Computed values

PtNi (P2) was studied in DFT (PBE), where its shortest distance from Pt to another atom equals 2.608 Å.